Simulation summary

- Pnma nickel germanide (001)/P6₃/mmc SrCuAs (101̄0): r2SCAN+rVV10 with HSE06 band edges (remark: this method failed a lab check: a barrier's change between two metals on one substrate) n-SBH 0.63 eV, p-SBH -0.10 eV
- 1L-SnSe₂/tungsten (110) interface: r2SCAN+rVV10 with HSE06 band edges (remark: the sheet didn't stay whole; this method failed a lab check: a barrier's change between two contacts, against spectra) n-SBH 0.413 eV, p-SBH 1.022 eV
- a-BaO on an indium phosphide substrate: r2SCAN with hybrid band edges (remark: a learned potential made the glass; this method failed its lab check) band offset CBM(insulator) − CBM(semiconductor) 1.563 eV, band offset VBM(semiconductor) − VBM(insulator) 0.804 eV
- dimolybdenum boride/germanium (111): r2SCAN with HSE06 band edges (remark: this method failed its lab check) n-SBH 0.35 eV, p-SBH 0.30 eV
- Au(111) on MgWO4(−111) (wolframite structure): r2SCAN+rVV10 with HSE06 band edges n-SBH 1.05 eV
- a-Ge₀.₉Ta₀.₁O₂.₀₅ on a 4H-SiC substrate: r2SCAN with hybrid band edges (remark: a learned potential made the glass; this method failed a lab check: barrier for electrons) band offset CBM(insulator) − CBM(semiconductor) 0.275 eV
- Er substituting for Co at the sevenfold-coordinated CoSi₂(001)/Si(001) interface, sheet concentration of 1.69×10¹⁴ atoms/cm²: HSE06 (remark: another sort of site lies lower; a lone dopant may differ; an idealized interface; the same calculation in r2SCAN failed its lab check) n-type Schottky barrier height 0.22 eV, barrier height for hole injection from the contact 0.93 eV
- rhodium (111)/yttrium disilicate (110) (thortveitite type) interface: r2SCAN+rVV10 with HSE06 band edges n-SBH 2.83 eV
- hafnium disilicide/4H-SiC (0001): r2SCAN with HSE06 band edges (remark: this method failed its lab check) n-SBH 1.33 eV, p-SBH 1.80 eV
- Cmcm tantalum monoboride (111)/R3̄m gallium germanium telluride (0001): r2SCAN+rVV10 with HSE06 band edges (remark: this method failed a lab check: a barrier's change between two metals on one substrate) n-SBH 0.19 eV, p-SBH 0.62 eV
- Sr₅Si₃/silicon (100): r2SCAN with HSE06 band edges (remark: this method failed its lab check) n-SBH 0.19 eV, p-SBH 0.93 eV
- ZrMo2 on AlGaN2(10-10): r2SCAN with HSE06 band edges (remark: this method failed its lab check) n-SBH 1.44 eV, p-SBH 2.74 eV
- iridium (001)/lanthanum oxybromide (001) (matlockite type) interface: r2SCAN+rVV10 with HSE06 band edges n-SBH 1.88 eV
- vanadium monoboride/diamond (111): r2SCAN with HSE06 band edges (remark: this method failed its lab check) n-SBH 4.10 eV, p-SBH 1.20 eV
- Ir₂Si/aluminum nitride (101̄0): r2SCAN with HSE06 band edges (remark: this method failed its lab check) n-SBH 2.86 eV, p-SBH 2.74 eV
- In(101) on LaScO3(100) (orthorhombic perovskite structure): r2SCAN+rVV10 with HSE06 band edges n-SBH 2.12 eV
- Ru₂Si/α-Ga₂O₃ (0001): r2SCAN with HSE06 band edges (remark: this method failed its lab check) n-SBH 0.93 eV, p-SBH 3.70 eV
- gold (111)/aluminum nitride (112̄0) (wurtzite type) interface: r2SCAN+rVV10 with HSE06 band edges n-SBH 3.22 eV
- Sc₅Si₃/silicon (100), with In segregation: r2SCAN with HSE06 band edges (remark: this method failed its lab check) n-SBH 0.17 eV, p-SBH 0.95 eV
- P63/mmc Ti(10-10) on R-3 NaBiO3(0001): r2SCAN+rVV10 with HSE06 band edges (remark: this method failed a lab check: a barrier's change between two metals on one substrate) n-SBH -0.63 eV, p-SBH 3.27 eV
- a-Be₀.₇Hf₀.₃O₁.₃ on a 4H-SiC substrate: r2SCAN with hybrid band edges (remark: a learned potential made the glass; this method failed a lab check: barrier for electrons) band offset CBM(insulator) − CBM(semiconductor) 1.304 eV
- vanadium nitride/zinc selenide (110): r2SCAN with HSE06 band edges (remark: this method failed a lab check: a barrier's change between two contacts on one III–V crystal; this method failed a lab check: a barrier's change between two nitrides or other such compounds on Si or Ge) n-SBH 1.38 eV, p-SBH 0.91 eV
- a-Al₀.₈B₀.₂O₁.₅ on a gallium nitride substrate: r2SCAN with hybrid band edges (remark: a learned potential made the glass; this method failed a lab check: barrier for electrons) band offset CBM(insulator) − CBM(semiconductor) 3.154 eV
- lutetium monosilicide/silicon (111), with N segregation: r2SCAN with HSE06 band edges (remark: this method failed its lab check) n-SBH 0.39 eV, p-SBH 0.73 eV